{"formula": "Ga5AlP6", "sg": "Cm", "case": "-3% uniaxial strain along [010]", "xc": "PBE+D3", "hole effective mass (harmonic mean over directions) [m_0]": 0.234}
{"formula": "Li2NaKSe2", "sg": "P4mm, No. 99", "xc": "GGA-PBE", "remark": "doubtful", "hole effective mass (harmonic mean over directions) [m_0]": 0.711}
{"formula": "Al2O3", "sg": "R3m", "xc": "GLLB-SC", "hole effective mass (harmonic mean over directions) [m_0]": 0.892}
{"formula": "AlInSb2", "sg": "P-4m2, No. 115", "case": "under biaxial strain of +2% in the (110) plane", "xc": "revPBE", "hole effective mass (harmonic mean over directions) [m_0]": 0.064}
{"formula": "HfTiS4", "sg": "I41/amd", "xc": "GGA-PBEsol", "hole effective mass (harmonic mean over directions) [m_0]": 0.862}
{"formula": "AlGaP2", "sg": "R3m, No. 160", "xc": "LDA", "hole effective mass (harmonic mean over directions) [m_0]": 0.256}
{"formula": "Ga2TeSe", "sg": "P3m1, No. 156", "xc": "r2SCAN+D3(BJ)", "hole effective mass (harmonic mean over directions) [m_0]": 0.175}
{"formula": "TiSiO4", "sg": "Pmn21, No. 31", "xc": "GGA-PBEsol", "hole effective mass (harmonic mean over directions) [m_0]": 1.685, "Voigt–Reuss–Hill shear modulus [GPa]": 148.0, "isotropic Young's modulus in the Voigt–Reuss–Hill (VRH) scheme [GPa]": 370.4, "Poisson's ratio (Voigt–Reuss–Hill average)": 0.251, "aggregate compressional wave velocity VP [km/s]": 10.23}
{"formula": "CuLaOS", "sg": "P4/nmm, No. 129", "case": "under biaxial strain of +1% in the (110) plane", "xc": "PW91", "hole effective mass (harmonic mean over directions) [m_0]": 0.847}
{"formula": "HfGeO4", "sg": "Cmmm, No. 65", "case": "biaxially strained by +2% in the (001) plane, cell otherwise fixed", "xc": "LDA", "hole effective mass (harmonic mean over directions) [m_0]": 1.710, "elastic strain energy [meV/atom]": 12.70, "average in-plane stress (tensile positive) [GPa]": 9.518}
{"formula": "GeSi7", "sg": "R3m, No. 160", "case": "under biaxial strain of +2% in the (0001) plane", "xc": "LDA", "hole effective mass (harmonic mean over directions) [m_0]": 0.215, "elastic strain energy [meV/atom]": 10.82, "average in-plane stress (tensile positive) [GPa]": 4.133}
{"formula": "SnSrSc2O6", "sg": "R3, No. 146", "xc": "GGA-PBE", "remark": "doubtful", "hole effective mass (harmonic mean over directions) [m_0]": 2.576}
{"formula": "PbSb2O6", "sg": "P-31m, No. 162", "case": "biaxially strained by +2.4% in the (10-10) plane, cell otherwise fixed", "xc": "rev-vdW-DF2", "hole effective mass (harmonic mean over directions) [m_0]": 0.725, "elastic strain energy [meV/atom]": 10.31, "average in-plane stress (tensile positive) [GPa]": 4.122}
{"formula": "AlB2P3", "sg": "P3m1", "case": "-0.5% uniaxial strain along [0001]", "xc": "PW91", "remark": "doubtful: the gap is so narrow that the bands may be inverted", "hole effective mass (harmonic mean over directions) [m_0]": 0.367}
{"formula": "Al4N3F3", "sg": "C2, No. 5", "case": "under biaxial strain of -1% in the (001) plane", "xc": "r²SCAN", "hole effective mass (harmonic mean over directions) [m_0]": 1.945, "elastic strain energy [meV/atom]": 2.454, "average in-plane stress (tensile positive) [GPa]": -3.769}
{"formula": "HfSiC2", "sg": "R3m, No. 160", "xc": "GGA-PBE", "remark": "doubtful", "hole effective mass (harmonic mean over directions) [m_0]": 1.284}
{"formula": "GaBP2", "sg": "R3m, No. 160", "case": "under biaxial strain of +0.8% in the (0001) plane", "xc": "GGA-PBE", "hole effective mass (harmonic mean over directions) [m_0]": 0.259, "elastic strain energy [meV/atom]": 1.435, "average in-plane stress (tensile positive) [GPa]": 1.792}
{"formula": "AlGaAs2", "sg": "Cm, No. 8", "case": "+1.6% strain along [100], no Poisson relaxation", "xc": "LDA", "hole effective mass (harmonic mean over directions) [m_0]": 0.128}
{"formula": "SiGe2N4", "sg": "P21/m", "case": "+1.5% shear strain between [001] and [010]", "xc": "GGA-PBE", "hole effective mass (harmonic mean over directions) [m_0]": 1.397, "elastic strain energy [meV/atom]": 0.635, "shear stress σs [GPa]": 1.127}
{"formula": "Ga4InP5", "sg": "I-4m2, No. 119", "xc": "GGA-PBEsol", "hole effective mass (harmonic mean over directions) [m_0]": 0.202}
{"formula": "thortveitite-type V2Cd2O7", "xc": "GGA-PBEsol", "hole effective mass (harmonic mean over directions) [m_0]": 1.972}
{"formula": "GeSi11", "sg": "P-4m2, No. 115", "case": "under biaxial strain of +1.2% in the (001) plane", "xc": "GGA-PBE", "hole effective mass (harmonic mean over directions) [m_0]": 0.204, "elastic strain energy [meV/atom]": 2.957, "average in-plane stress (tensile positive) [GPa]": 1.901}
{"formula": "WMoTe4", "sg": "P-6m2, No. 187", "xc": "rev-vdW-DF2", "remark": "doubtful", "hole effective mass (harmonic mean over directions) [m_0]": 1.431}
{"formula": "ZrAl2PbO6", "sg": "R32, No. 155", "xc": "TPSS", "hole effective mass (harmonic mean over directions) [m_0]": 1.244}